{"formula": "Ta3Zr2CN4", "sg": "P3m1", "xc": "PET-OMat-S (machine-learned potential)", "C44 [GPa]": 117.6, "Hill-averaged Poisson ratio": 0.254, "longitudinal wave speed cL in a polycrystal [km/s]": 6.438, "polycrystalline transverse sound velocity [km/s]": 3.696, "Debye temperature from elastic constants [K]": 539.5}
{"formula": "CaCoGa6", "sg": "P4/mmm", "xc": "MACE-MPA-0 (machine-learned potential)", "C44 [GPa]": 31.62, "Hill-averaged Poisson ratio": 0.284, "longitudinal wave speed cL in a polycrystal [km/s]": 4.228, "polycrystalline transverse sound velocity [km/s]": 2.322, "Debye temperature from elastic constants [K]": 292.1}
{"formula": "TiPtSi", "sg": "P-62m", "xc": "DFT-r2SCAN", "C44 [GPa]": 106.8, "Hill-averaged Poisson ratio": 0.288, "longitudinal wave speed cL in a polycrystal [km/s]": 5.771, "polycrystalline transverse sound velocity [km/s]": 3.150, "Debye temperature from elastic constants [K]": 425.7}
{"formula": "Ti4NbMoNi2", "sg": "P4/mmm", "xc": "SevenNet-l3i5 (machine-learned potential)", "C44 [GPa]": 31.27, "Hill-averaged Poisson ratio": 0.426, "longitudinal wave speed cL in a polycrystal [km/s]": 5.243, "polycrystalline transverse sound velocity [km/s]": 1.882, "Debye temperature from elastic constants [K]": 256.8}
{"formula": "RuCu5Al4", "sg": "P3m1", "xc": "SevenNet-l3i5 (machine-learned potential)", "C44 [GPa]": 36.64, "Hill-averaged Poisson ratio": 0.362, "longitudinal wave speed cL in a polycrystal [km/s]": 5.338, "polycrystalline transverse sound velocity [km/s]": 2.482, "Debye temperature from elastic constants [K]": 348.7}
{"formula": "In4NSb3", "sg": "I-42m", "xc": "PET-OMAD-S (machine-learned potential)", "C44 [GPa]": 27.68, "Hill-averaged Poisson ratio": 0.321, "longitudinal wave speed cL in a polycrystal [km/s]": 3.668, "polycrystalline transverse sound velocity [km/s]": 1.883, "Debye temperature from elastic constants [K]": 205.7}
{"formula": "ScCr2AlO6", "sg": "R3", "xc": "LDA+U", "C44 [GPa]": 133.8, "highest spin magnetic moment among all atomic sites [Bohr magnetons]": 2.586, "Hill-averaged Poisson ratio": 0.292, "longitudinal wave speed cL in a polycrystal [km/s]": 9.072, "polycrystalline transverse sound velocity [km/s]": 4.915, "Debye temperature from elastic constants [K]": 769.5}
{"formula": "Hf2FeCu3Al2", "sg": "P3m1", "xc": "PET-OMat-S (machine-learned potential)", "C44 [GPa]": 57.76, "Hill-averaged Poisson ratio": 0.303, "longitudinal wave speed cL in a polycrystal [km/s]": 4.840, "polycrystalline transverse sound velocity [km/s]": 2.572, "Debye temperature from elastic constants [K]": 346.5}
{"formula": "ScMnPb", "sg": "P4/nmm", "xc": "DFT-r2SCAN", "remark": "doubtful", "C44 [GPa]": 34.91, "orbital magnetic moment of the most magnetic element [Bohr magnetons]": 0.021, "Hill-averaged Poisson ratio": 0.248, "longitudinal wave speed cL in a polycrystal [km/s]": 4.096, "polycrystalline transverse sound velocity [km/s]": 2.372, "Debye temperature from elastic constants [K]": 280.1}
{"formula": "LuPd5Al4", "sg": "P4/mmm", "xc": "PET-OMat-S (machine-learned potential)", "C44 [GPa]": 58.25, "Hill-averaged Poisson ratio": 0.347, "longitudinal wave speed cL in a polycrystal [km/s]": 4.711, "polycrystalline transverse sound velocity [km/s]": 2.282, "Debye temperature from elastic constants [K]": 305.4}
{"formula": "InSnSb", "sg": "I4mm", "xc": "DFT-PBEsol", "C44 [GPa]": 18.00}
{"formula": "NbIrCuAl5", "sg": "P3m1", "xc": "PET-OMat-S (machine-learned potential)", "C44 [GPa]": 62.08, "Hill-averaged Poisson ratio": 0.326, "longitudinal wave speed cL in a polycrystal [km/s]": 5.472, "polycrystalline transverse sound velocity [km/s]": 2.778, "Debye temperature from elastic constants [K]": 369.3}
{"formula": "AgCo4Ni3", "sg": "P3m1", "xc": "PET-OMat-S (machine-learned potential)", "C44 [GPa]": 55.00, "Hill-averaged Poisson ratio": 0.316, "longitudinal wave speed cL in a polycrystal [km/s]": 5.467, "polycrystalline transverse sound velocity [km/s]": 2.837, "Debye temperature from elastic constants [K]": 415.9}
{"formula": "LiIBr2", "sg": "R-3m", "xc": "DFT-PBEsol", "C44 [GPa]": -2.46}
{"formula": "Ti2MoPt", "sg": "P4/mmm", "xc": "MACE-MPA-0 (machine-learned potential)", "C44 [GPa]": 54.25, "Hill-averaged Poisson ratio": 0.333, "longitudinal wave speed cL in a polycrystal [km/s]": 5.095, "polycrystalline transverse sound velocity [km/s]": 2.548, "Debye temperature from elastic constants [K]": 339.4}
{"formula": "Rh2Mg2Sn", "sg": "P-3m1", "xc": "DFT-HSE06", "C44 [GPa]": 35.41, "Hill-averaged Poisson ratio": 0.320, "longitudinal wave speed cL in a polycrystal [km/s]": 4.905, "polycrystalline transverse sound velocity [km/s]": 2.523, "Debye temperature from elastic constants [K]": 319.6}